Computed values

Within r²SCAN, orthorhombic LuCoB$_4$ in Pbam, no. 55 is found to have a crystal density of 8.51 g/cm^3, an energy above the convex hull of competing phases of -57 meV atom⁻¹, a cohesive energy E$_c$ of 6.27 eV atom⁻¹ and a N(E$_F$) of 0.29 per eV per atom.